DFT results

| Compound | Space group | Method | Result |
|---|---|---|---|
| C4H6N2O | Fdd2 | r2SCAN+rVV10 | carbon 2p occupation number per atom 2.7; occupied C 2p band center relative to the valence band maximum -5.30 eV; hydrogen 1s occupation number per atom 0.6; occupied H 1s band center relative to the valence band maximum -6.52 eV; oxygen 2p occupation number per atom 4.8; occupied O 2p band center relative to the valence band maximum -3.61 eV |
| Ba2AuAs | Fm-3m | r2SCAN+rVV10 | barium 5p occupation number per atom 6.0; occupied Ba 5p band center relative to the valence band maximum -13.45 eV; gold 5d occupation number per atom 9.9; occupied Au 5d band center relative to the valence band maximum -3.83 eV; arsenic 4s occupation number per atom 1.8; occupied As 4s band center relative to the valence band maximum -9.12 eV |
| SrAg₃In | Cm, no. 8 | r2SCAN | silver 4d occupation number per atom 9.9; occupied Ag 4d band center relative to the Fermi level -4.96 eV; indium 5s occupation number per atom 1.5; occupied In 5s band center relative to the Fermi level -5.60 eV; indium 5p occupation number per atom 2.8; occupied In 5p band center relative to the Fermi level -2.10 eV |
| Ca₂Pd₃Ga₄ | Cmce, no. 64 | r2SCAN | palladium 4d occupation number per atom 9.3; occupied Pd 4d band center relative to the Fermi level -3.49 eV; gallium 4s occupation number per atom 1.3; occupied Ga 4s band center relative to the Fermi level -6.31 eV; gallium 4p occupation number per atom 2.3; occupied Ga 4p band center relative to the Fermi level -2.88 eV |
| RbPtSi | Cmce, no. 64 | r2SCAN | rubidium 4p occupation number per atom 6.0; occupied Rb 4p band center relative to the Fermi level -12.01 eV; platinum 5d occupation number per atom 9.1; occupied Pt 5d band center relative to the Fermi level -3.67 eV; silicon 3p occupation number per atom 3.0; occupied Si 3p band center relative to the Fermi level -2.81 eV |
| NbRhPt₃ | Cmcm, no. 63 | r2SCAN | niobium 4d occupation number per atom 4.0; occupied Nb 4d band center relative to the Fermi level -3.59 eV; rhodium 4d occupation number per atom 8.3; occupied Rh 4d band center relative to the Fermi level -2.84 eV; platinum 5d occupation number per atom 8.9; occupied Pt 5d band center relative to the Fermi level -3.80 eV |
| EuOsIrSi2 | I-4m2 | r2SCAN | europium 5d occupation number per atom 1.9; occupied Eu 5d band center relative to the Fermi level -3.60 eV; europium 4f occupation number per atom 6.7; occupied Eu 4f band center relative to the Fermi level -0.45 eV; osmium 5d occupation number per atom 7.2; occupied Os 5d band center relative to the Fermi level -2.72 eV |
| TiWO₄ | P2/m, no. 10 | r2SCAN+U | titanium 3d occupation number per atom 1.8; occupied Ti 3d band center relative to the valence band maximum -5.35 eV; tungsten 5d occupation number per atom 3.5; occupied W 5d band center relative to the valence band maximum -4.25 eV; oxygen 2p occupation number per atom 4.9; occupied O 2p band center relative to the valence band maximum -4.82 eV |
| Zr₂IrGa | P2₁/m, no. 11 | r2SCAN | gallium 4p occupation number per atom 2.5; occupied Ga 4p band center relative to the Fermi level -2.56 eV |
| CaCu₂Ga | P6₃/mmc, no. 194 | r2SCAN | copper 3d occupation number per atom 9.8; occupied Cu 3d band center relative to the Fermi level -3.31 eV; gallium 4s occupation number per atom 1.4; occupied Ga 4s band center relative to the Fermi level -6.82 eV; gallium 4p occupation number per atom 3.2; occupied Ga 4p band center relative to the Fermi level -2.65 eV |
| Y5Ga2Sb2 | Cmce | r2SCAN+rVV10 | yttrium 4d occupation number per atom 2.0; occupied Y 4d band center relative to the Fermi level -2.19 eV; gallium 4s occupation number per atom 1.1; occupied Ga 4s band center relative to the Fermi level -6.32 eV; gallium 4p occupation number per atom 2.6; occupied Ga 4p band center relative to the Fermi level -1.68 eV |
| Cs4Bi2CdCl12 | R-3m | r2SCAN+rVV10 | cesium 5p occupation number per atom 6.0; occupied Cs 5p band center relative to the valence band maximum -6.64 eV; bismuth 6s occupation number per atom 1.9; occupied Bi 6s band center relative to the valence band maximum -8.96 eV; bismuth 6p occupation number per atom 1.9; cadmium 4d occupation number per atom 10 |
| Cd₃(SeO₃)₂Cl₂ | C2/m, no. 12 | r2SCAN | cadmium 4d occupation number per atom 9.9; occupied Cd 4d band center relative to the valence band maximum -6.48 eV; selenium 4p occupation number per atom 2.1; occupied Se 4p band center relative to the valence band maximum -4.67 eV; chlorine 3p occupation number per atom 5.7; occupied Cl 3p band center relative to the valence band maximum -1.59 eV |
| WFeAl | I4mm, no. 107 | r2SCAN | tungsten 5d occupation number per atom 5.1; occupied W 5d band center relative to the Fermi level -2.61 eV; iron 3d occupation number per atom 6.9; occupied Fe 3d band center relative to the Fermi level -2.11 eV; aluminum 3p occupation number per atom 2.4; occupied Al 3p band center relative to the Fermi level -3.93 eV |
| CaZn(SO4)2 | C2/m | r2SCAN | zinc 3d occupation number per atom 10; occupied Zn 3d band center relative to the valence band maximum -3.86 eV; sulfur 3p occupation number per atom 1.2; occupied S 3p band center relative to the valence band maximum -6.23 eV; oxygen 2p occupation number per atom 5.0; occupied O 2p band center relative to the valence band maximum -3.02 eV |
| CrPSe₄ | P1̄, no. 2 | r2SCAN+rVV10 | chromium 3d occupation number per atom 4.7; occupied Cr 3d band center relative to the valence band maximum -2.05 eV; phosphorus 3p occupation number per atom 3.0; selenium 4p occupation number per atom 4.4; occupied Se 4p band center relative to the valence band maximum -2.77 eV |